Computed values

Formula; Space group; Case; Method; Remark; Result
polar orthorhombic (Pca21) Hf0.25Zr0.75O2 with Gd on 6.25% of the cation sites and compensating vacancies on 1.56% of the O sites; -; stress-free, one quasi-random Zr23Hf7Gd2O63 cell, uniform polarization reversal with oxygen crossing the cation planes, through Pbcm; HSE06 on r2SCAN+rVV10 geometries; 4f levels left out; theoretical band gap (at the transition state) 4.8 eV
near-interface V_Si for SiO2 on polar-face 4H-SiC (model 3); -; 5.8 Å into the 4H-SiC from interface 1, the Si face, (0001), of 4H-SiC against SiO2, at a site bonded to 4 C; HISS; "one site in one model; a metastable level in HSE06; the defect moves or rebonds away from this site; includes a wider rearrangement of the stack; the same calculation in HSE06 missed its lab check"; transition level above valence band of 4H-SiC (+1/-1) 2.34 eV
Ta2C; P-3m1; Re on Ta's site, rich limits set by the pure elements or spontaneous vacancies, ignoring other compounds; RPBE on r2SCAN geometries; not checked against measurements; "solution energy (Ta-rich, Re from bulk Re) 1.20 eV; solution energy (C-rich, Re from bulk Re) 0.21 eV"
tetragonal BaTiO3; P4mm; Ir on Ba's site; G0W0 from r2SCAN + r2SCAN relaxation energies; "the perfect host is probably unstable at 0 K; spin-orbit coupling matters here, and is left out; less sure for a partly filled d or f shell; a charge may not be stable; the host's gap is unsure; not converged with the cell's size; not checked against measurements"; "transition level above valence band (+4/+3) 0.52 eV; transition level above valence band (+3/+2) 1.01 eV; transition level above valence band (+1/0) 2.45 eV; transition level above valence band (0/-1) 2.45 eV"
wurtzite AlN; -; Co-for-Al substitution, charge +2, no free-carrier scattering, 1e20 defects/cm³; r2SCAN + T-matrix and Boltzmann transport; "this method missed its lab check on dopants that give free carriers; the defect's scattering is probably a little low"; "lattice thermal conductivity at 300 K (perpendicular to c) 183 W/(m K); lattice thermal conductivity at 300 K (along c) 171 W/(m K)"
amorphous In-Ga oxide (In:Ga = 1:5); -; "O atom (bonded to 1 In and 2 Ga; to 2 Ga without the defect; 3.53 Å from the defect) at an O vacancy (charge +2; the missing O was bonded to 1 In and 2 Ga; nearest metals Ga at 2.5 Å, In at 2.7 Å, In at 3.4 Å, Ga at 3.6 Å and Ga at 3.7 Å)"; r2SCAN meta-GGA; "such values missed their lab check; a learned potential made the glass; includes a lasting rearrangement of the glass"; "quadrupole coupling C_Q of ¹⁷O 5.08 MHz; field-gradient asymmetry η 0.60"
a-SiO2 with 4.1 surface OH sites per nm²; -; "band of the Si-O stretch of OH bonded to Si (mixed with the Si-O stretch of O bonded to Hf and Si; the higher in wavenumber of 2 such; one mode per cell) at the reacting site after the step O-H* + O-HfCl3* → (O)2HfCl2* + HCl (earlier: HfCl4 binds at O-H and loses Cl as HCl), 1.5 nm² cell"; r2SCAN+rVV10; "not checked against measurements; one small patch, and a learned potential made the glass; the product may have lower forms"; infrared intensity (per cell, field normal to the surface) 35 km/mol
4H-SiC; -; As-for-Si substitution adjacent to a P-for-C substitution, on the hexagonal site of C and the quasi-cubic site of Si, net spin 0 μB at charge +2 and 1 μB at charge +1, in a metastable form at charge +2; HISS; "the same atoms are lower as another defect; one charge is never the lowest (negative U); the pair isn't bound at some charges; such values missed their lab check"; "vertical photoionization energy (electron release from charge +1) 1.57 eV; vertical emission energy if radiative (hole capture at charge +1) 2.11 eV"
amorphous In-Ga-Zn oxide (In:Ga:Zn = 2:3:1); -; "O atom (bonded to 2 Ga and 1 Zn; 3.57 Å from the defect) at interstitial H (charge +1; as a hydroxyl; nearest metals Zn at 2.3 Å, Zn at 2.4 Å, Ga at 2.4 Å, Ga at 2.5 Å and In at 3.0 Å)"; HSE06 on r2SCAN geometries; "such values missed their lab check; a learned potential made the glass; the sign means little, as η is near 1"; quadrupole coupling C_Q of ¹⁷O -3.75 MHz
non-crystalline InGaZnO4 formed by cooling at 3 kelvin per picosecond; -; "O atom (bonded to 2 Ga and 1 Zn; 2.61 Å from the defect) at an O vacancy holding one H (charge -1; as H on metal; the missing O was bonded to 2 Ga and 2 Zn; nearest metals Ga at 1.6 Å, Zn at 1.7 Å, Zn at 2.0 Å, Ga at 2.5 Å and Zn at 3.4 Å)"; LAK on r2SCAN geometries; "such values missed their lab check; a learned potential made the glass; it may ionize in a larger cell; metals trap two of the electrons, and in HSE06 such forms are almost never as stable as charge +1"; quadrupole coupling C_Q of ¹⁷O 3.65 MHz
HfH(NH2)Cl(ads) on HfN(100) with Hf/N termination; -; -; rev-vdW-DF2; -; "net Bader charge on the adsorbate -0.49 e; work function change on adsorption (one adsorbate per 1.03 nm²) 0.13 eV; highest harmonic wavenumber of the adsorbate 3407 cm-1"
Ge4Se3S; P-1; Bi-for-S substitution, an ordered alloy; HSE06 hybrid DFT; this charge state isn't settled; "distance from the Bi atom to its nearest neighbour, Ge (charge +2) 2.79 Å; displacement of the Bi atom from the lattice site (charge +2) 0.47 Å"
MgZnO2 (Pmc2₁) with 6.25% W substitution for Mg (1.3×10²¹ cm⁻³); -; ordered alloy, periodic array of neutral dopants, at the undoped r2SCAN lattice, site symmetry m, no spin-orbit coupling; TASK on r2SCAN geometries; "not checked against measurements; another form is close in energy, and other methods may prefer it"; theoretical gap between the doped cell's filled and empty bands (at the sampled k-points) 0.936 eV
C-type (bixbyite) Y2O3(111) without adsorbates; -; O atom (bonded to Mo, and to Y of the surface) of intact adsorbed MoO2Cl2, coverage 0.52 per nm²; r2SCAN+rVV10; "partly dissociated, with a bond stretched by over 18%; at best metastable, as a reacted form is lower"; "bond length O-Mo 1.74 Å; bond length O-Y (to the surface) 2.38 Å; height above the adsorbate-free surface's top heavy atom 1.2 Å"
Al2O3 on GaN(0001); -; "interstitial H (charge +1; 2.6 Å into the amorphous Al2O3 from the interface at the Ga face (0001) of GaN; nearest its centre are H at 0.0 Å, O at 1.0 Å and Al at 2.3 Å) in a stack"; PBEsol on HSE06 geometries; "atoms' shifts narrowly missed their lab check; one small model of the interface; the glass has partly ordered"; "initial-state O 1s binding-energy shift caused by the defect (one atom 2.6 Å from the defect's centre) 0.43 eV; initial-state Al 2p binding-energy shift caused by the defect (one atom 2.7 Å from the defect's centre) 0.69 eV; initial-state O 1s binding-energy shift caused by the defect (mean over 2 atoms 2.9 Å from the defect's centre, the lower in value of 2 sorts there) 0.36 eV; initial-state O 1s binding-energy shift caused by the defect (one atom 2.9 Å from the defect's centre, the higher in value of 2 sorts there) 0.42 eV; initial-state Al 2p binding-energy shift caused by the defect (one atom 3.0 Å from the defect's centre) 0.35 eV; initial-state Al 2p binding-energy shift caused by the defect (one atom 3.2 Å from the defect's centre, the lower in value of 2 sorts there) 0.30 eV"
periclase (MgO); -; B-for-Mg substitution, net spin 0 μB at charge +1 and 1 μB at charge 0; HSE06 hybrid DFT; such energies were too low in their lab check; "vertical photoionization energy (electron release from charge 0) 2.84 eV; vertical emission energy if radiative (hole capture at charge 0) 3.70 eV"
cubic diamond (C); -; substitutional O, net spin 0 μB at charge +2 and 1 μB at charge +1; HSE06 hybrid DFT; -; "mass-weighted displacement ΔQ between the charge states (+2/+1) 1.45 amu^½ Å; largest displacement of an atom between the charge states (+2/+1) 0.27 Å"
α-Al2O3; -; Pt-for-Al substitution, charge -3, Pt relaxed off the site, no free-carrier scattering, averaged over directions; r2SCAN + T-matrix and Boltzmann transport; "this method missed its lab check on dopants that give free carriers; the defect's scattering is probably a little low; may not be converged in the phonon mesh; rough, as it's largely extrapolated to long waves"; lattice thermal conductivity at 300 K (1e21 defects/cm³) 6.80 W/(m K)
zinc-blende SiGe; F-43m; Sn-for-Ge substitution adjacent to a Si vacancy defect, an ordered alloy, charge +1, spin 1/2, about Cs symmetry, nucleus: Si with 4 Ge at 2.40 Å, 6.09 Å from the atom with the most spin, mean of 2 alike; HSE06 hybrid DFT; "sensitive to the k-mesh; the isotropic part lacks core polarization"; "isotropic ²⁹Si hyperfine coupling a -6.40 MHz; axial ²⁹Si hyperfine coupling b (A∥ = a + 2b) -1.91 MHz"
CHC(C)CH(O)CC(ads) → CHC(C)CHO(ads) + C2(ads) on Ir(100); -; -; rev-vdW-DF2; this method missed its lab check; activation barrier from the adsorbed reactant 0.41 eV
amorphous In-Ga mixed oxide with a molar In-to-Ga ratio of 1:2; -; "Ga atom (bonded to 4 O; 2.79 Å from the defect) at an O vacancy (charge 0; the missing O was bonded to 3 Ga; nearest metals Ga at 1.5 Å, In at 2.2 Å, Ga at 2.8 Å, Ga at 2.9 Å and Ga at 3.4 Å)"; r2SCAN meta-GGA; "not checked against measurements; a learned potential made the glass; with the core hole its sign may differ"; "initial-state Ga 1s binding-energy shift (relative to its element's mean in the defect-free film) 0.03 eV; initial-state Ga 1s binding-energy shift (relative to the same atom without the defect) 0.02 eV"
a shorted capacitor of polar (Pca21) Hf0.5Zr0.5O2 (001) between Ta-ended TaN(111) electrodes; -; 8 cation planes thick, ordered alloy, rock-salt TaN strained to fit the film, abrupt single-domain model, polarization counted from cubic fluorite, with 1/2 O removed and 1/2 N added for each outermost cation at its top interface, polarized toward the top interface, planes counted from the interface that the polarization points away from; r2SCAN+rVV10; "not checked against measurements; an electrode reconstructed"; "mean cation Bader charge in cation plane 7 2.64 e; mean cation Bader charge in cation plane 8 2.08 e"
amorphous In-Zn oxide (In:Zn = 1:5); -; O atom (neighbours Zn at 1.84 Å (which has 4 O), Zn at 1.98 Å (4 O), Zn at 2.05 Å (5 O), In at 2.16 Å (6 O)), defect-free, quenched sample 3; LAK ΔSCF on r2SCAN geometries; "not checked against measurements; a learned potential made the glass"; core-level O 1s binding-energy shift (relative to its element's mean in the defect-free film) -0.61 eV
CO2 on the Si-terminated tetragonal WSi2(112) surface at an initial O coverage of 12.9 atoms/nm²; -; 1.24 nm² cell; rev-vdW-DF2; "the surface itself rearranges; the layer rearranges into a higher form than its reference, and a lower one may exist; may include a further rebuilding of the surface"; "net Bader charge on the adsorbate -1.61 e; work function change on adsorption 0.22 eV; highest harmonic wavenumber of the adsorbate 1263 cm-1"
hexagonal La2O3; P-3m1; C on La's site, net spin 1 μB at charge -4 and 0 μB at charge -5; HISS; "the same atoms are lower as another defect; an unsure charge correction"; "mass-weighted displacement ΔQ between the charge states (-4/-5) 4.86 amu^½ Å; largest displacement of an atom between the charge states (-4/-5) 0.51 Å"
ZrPbO3; Pbam; Co interstitial; r2SCAN meta-GGA; this charge state isn't settled; distance from the Co atom to its nearest neighbour, O (charge +4) 1.82 Å
β-Si3N4(0001) with NH2 and NH coverages of 6.0 and 6.0 nm⁻²; -; "band of the N-H stretch of hydrogen-bonded NH2 bonded to Hf and Si (the higher in wavenumber of 2 such; one mode per cell) at the reacting site before the step N-HfCl2(NH2)* + NH3 → N-HfCl(NH2)2* + HCl (earlier: HfCl4 binds at N-H and loses Cl as HCl, then NH3 replaces the grafted group's Cl with NH2, releasing HCl), 1.5 nm² cell"; rev-vdW-DF2; not checked against measurements; infrared intensity (per cell, field normal to the surface) 33 km/mol
wurtzite ZnO; -; Cr-for-Zn substitution, charge +2, 2 unpaired electrons, no free-carrier scattering, averaged over directions; PBEsol (partly with r2SCAN force constants) + T-matrix and Boltzmann transport; "the same calculation in r2SCAN missed its lab check on dopants that give free carriers; the defect's scattering is probably a little low; leaves out scattering by the defect's spin or reorientation"; "lattice thermal conductivity at 300 K (1e17 defects/cm³) 46.4 W/(m K); lattice thermal conductivity at 300 K (1e18 defects/cm³) 46.2 W/(m K); lattice thermal conductivity at 300 K (1e19 defects/cm³) 44.7 W/(m K); lattice thermal conductivity at 300 K (1e20 defects/cm³) 35.5 W/(m K); lattice thermal conductivity at 300 K (1e21 defects/cm³) 17.4 W/(m K)"
bilayer of GaSe-type GaInS2 (S-Ga-In-S from the bottom) on SnSe2 midway between AbC AbbA and AbC BccB stacking; -; sites lettered from the bottom, anions in capitals, strained to a common lattice; r2SCAN+rVV10; not checked against measurements; "energy relative to AbC AbbA stacking 16.53 meV per unit cell; interlayer spacing between the facing atomic planes 3.275 Å; electrostatic potential step (vacuum above minus below) -315.8 mV"
amorphous In-Ga-Zn oxide (In:Ga:Zn = 1:4:1); -; O atom (bonded to 2 Ga and 1 Zn at 1.85 to 1.92 Å), defect-free, quenched sample 4; r2SCAN with semicore states; "such values missed their lab check; a learned potential made the glass"; quadrupole coupling C_Q of ¹⁷O 4.94 MHz
Re; P6_3/mmc; Ge impurity; optB86b-vdW on r2SCAN geometries; the same calculation in r2SCAN missed its lab check on differences between solutes; equilibrium activation energy of diffusion by vacancies, from its most stable site 4.67 eV
alpha-GaN; -; Mn-for-Ga substitution adjacent to a S-for-N substitution, net spin 3 μB at charge +2 and 4 μB at charge +1; DD-r2SCAN; "the pair isn't bound at some charges; such values missed their lab check"; "relaxation energy (charge +2, from the geometry of charge +1) 0.51 eV; Huang Rhys factor (charge +2, from the geometry of charge +1) 11; effective phonon energy (charge +2, along the +2/+1 configuration coordinate) 37 meV; relaxation energy (charge +1, from the geometry of charge +2) 0.61 eV; Huang Rhys factor (charge +1, from the geometry of charge +2) 13; effective phonon energy (charge +1, along the +2/+1 configuration coordinate) 40 meV"